Calculated properties

reaction Al(N(CH3)2)3* → Al(N(CH3)2)2* + N(CH3)2* on Al-terminated θ-CuAl2(001) precovered with 3.8 N(CH3)2 per nm², surface cell area 1.83 nm² by RPBE//rev-vdW-DF2 (remark: the surface itself rearranges; the layer rearranges into a higher form than its reference, and a lower one may exist; the reactant is unbound in this method, so this means little) => activation barrier relative to the adsorbed reactant 1.13 eV
the reaction cyclo[C(CH3)CH2CH2CHCH]* → MeCpH* + H* on Si-terminated ZrSi2(021) (axes c < a < b), MeCpH: 1-methylcyclopentadiene by optB88-vdW//rev-vdW-DF2 (remark: the same calculation in rev-vdW-DF2 missed its lab check) => activation barrier relative to the adsorbed reactant 1.21 eV
reaction CoCp(CO)2* → CoCp(CO)* + CO* on Si-terminated CoSi2(111) precovered with 2.0 (Cp) per nm², surface cell area 1.49 nm² by RPBE//rev-vdW-DF2 (remark: the layer rearranges into a higher form than its reference, and a lower one may exist; the search may have missed a lower arrangement of the layer; the reactant is unbound in this method, so this means little) => activation barrier relative to the adsorbed reactant 0.53 eV
CH₃C(O)₂CHC(C)O(ads) → CH₃C(O)₂CHCO(ads) + C(ads) on Rh(100) by optB88-vdW//rev-vdW-DF2 (remark: the same calculation in rev-vdW-DF2 missed its lab check) => activation barrier relative to the adsorbed reactant 0.88 eV
reaction Ru(EtCp)(dmpd)* → Ru(dmpd)* + (EtCp)* on Ru(10-15) precovered with 5.9 NH per nm², 1.69 nm² cell, dmpd: 2,4-dimethylpentadienyl by rev-vdW-DF2 (remark: this method missed its lab check on clean surfaces' barriers; the layer rearranges into a higher form than its reference, and a lower one may exist; the barrier may be far too high, as the path may not begin at the reactant's lowest pose; the saddle has no imaginary mode on a rigid slab; the search may have missed a lower arrangement of the layer) => activation barrier relative to the adsorbed reactant 0.41 eV
reaction Si3H8* → SiH3SiH2SiH2* + H* on Si-terminated tetragonal MoSi2(112) precovered with 3.6 (Cp) per nm², surface cell area 1.65 nm² by r2SCAN+rVV10//rev-vdW-DF2 (remark: the same calculation in rev-vdW-DF2 missed its lab check on clean surfaces' barriers; the layer rearranges into a higher form than its reference, and a lower one may exist; the search may have missed a lower arrangement of the layer) => activation barrier relative to the adsorbed reactant 1.10 eV, transition-state energy relative to the separately adsorbed products 1.22 eV, ETS relative to the gas-phase reactant 0.67 eV
SiH₂Cl₂* → SiHCl₂* + H* step on a NiSi(111) slab with Ni/Si termination and 1.9 Me-amd per nm² already adsorbed, 1.54 nm² cell, Me-amd: N,N'-dimethylacetamidinate by RPBE//rev-vdW-DF2 (remark: an adsorbed state may be short-lived; the barrier may be too high, as the path starts above the reactants' lowest state; the layer rearranges into a higher form than its reference, and a lower one may exist; the search may have missed a lower arrangement of the layer; the saddle is mainly another motion than the bond's breaking) => activation barrier relative to the adsorbed reactant 0.12 eV
*SiH₂F₂ → *SiHF₂ + *H on the Si/Ti-terminated Ti₅Si₃(0001) facet by r2SCAN+rVV10//rev-vdW-DF2 (remark: the same calculation in rev-vdW-DF2 missed its lab check; run without spin, with rev-vdW-DF2's change with spin added; the program warned about an electronic state) => activation barrier relative to the adsorbed reactant 0.86 eV, ETS relative to the gas-phase reactant -1.70 eV